{"formula": "KSnS3", "sg": "P-1, No. 2", "xc": "r2SCAN+rVV10", "hole effective mass m_h* at 2° to the [111] axis [mₑ]": 0.85, "hole effective mass m_h* at 13° to the [01−1] axis [mₑ]": 6.3, "hole effective mass m_h* at 16° from [100] [mₑ]": 14}
{"formula": "Cs3RbHg2Cl8", "sg": "P-3m1, No. 164", "xc": "r2SCAN+rVV10", "effective mass of holes in the a–b plane [mₑ]": 3.3, "hole effective mass along the c axis [mₑ]": 12}
{"formula": "Be2InO2(PO4)", "sg": "C2/c, No. 15", "xc": "r²SCAN", "hole effective mass along the c axis [mₑ]": 0.86, "effective mass of holes normal to the (100) plane [mₑ]": 33}
{"formula": "BePtF6", "sg": "R-3, No. 148", "xc": "r²SCAN", "effective mass of holes in the a–b plane [mₑ]": 4.0, "hole effective mass along the c axis [mₑ]": 2.9}
{"formula": "RbLiFeBr4", "sg": "I-4, No. 82", "xc": "r2SCAN+U+rVV10", "effective mass of holes in the a–b plane [mₑ]": 5.7}
{"formula": "Ba2CaB6O12", "sg": "R-3", "xc": "r²SCAN", "effective mass of holes in the a–b plane [mₑ]": 2.2, "hole effective mass along the c axis [mₑ]": 21}
{"formula": "Cm2H4Se", "sg": "R-3m, No. 166", "xc": "r²SCAN", "effective mass of holes in the a–b plane [mₑ]": 0.30, "hole effective mass along the c axis [mₑ]": 5.8}
{"formula": "AgCuBr6", "sg": "P-1, No. 2", "xc": "r2SCAN+rVV10", "hole effective mass at 4° from the b axis [mₑ]": 0.48, "hole effective mass m_h* at 4° from the (100) normal [mₑ]": 4.0, "hole effective mass m_h* at 28° to the [011] axis [mₑ]": 49}
{"formula": "Sr3As4S9", "sg": "Pna21", "xc": "r²SCAN", "hole effective mass along the c axis [mₑ]": 4.1, "hole effective mass along a [mₑ]": 12, "hole effective mass along b [mₑ]": 35}
{"formula": "SrCa2O3", "sg": "P-3m1, No. 164", "xc": "r²SCAN", "effective mass of holes in the a–b plane [mₑ]": 1.5, "hole effective mass along the c axis [mₑ]": 1.6}
{"formula": "LaMgON", "sg": "Pmc21, No. 26", "xc": "r²SCAN", "hole effective mass along the c axis [mₑ]": 0.38, "hole effective mass along a [mₑ]": 9.0, "hole effective mass along b [mₑ]": 28}
{"formula": "sodium lanthanum titanate (NaLaTi2O6)", "sg": "R3, No. 146", "xc": "r²SCAN", "effective mass of holes in the a–b plane [mₑ]": 2.4, "hole effective mass along the c axis [mₑ]": 3.2}
{"formula": "CsLi2SbS4", "sg": "I-42m, No. 121", "xc": "r2SCAN+rVV10", "effective mass of holes in the a–b plane [mₑ]": 1.7, "hole effective mass along the c axis [mₑ]": 5.8}
{"formula": "Li3AgAt4", "sg": "I-42m, No. 121", "xc": "r2SCAN+rVV10", "effective mass of holes in the a–b plane [mₑ]": 1.2, "hole effective mass along the c axis [mₑ]": 1.3}
{"formula": "Na3TiV3O8", "sg": "C2/m, No. 12", "xc": "r2SCAN+U", "hole effective mass m_h* at 5° from [100] [mₑ]": 1.4, "hole effective mass along b [mₑ]": 3.6, "valence-band hole effective mass at an angle of 5° to the reciprocal axis c* [mₑ]": 16}
{"formula": "Ba5In2P6", "sg": "Pbam, No. 55", "xc": "r2SCAN+rVV10", "hole effective mass along the c axis [mₑ]": 0.34, "hole effective mass along b [mₑ]": 1.8, "hole effective mass along a [mₑ]": 34}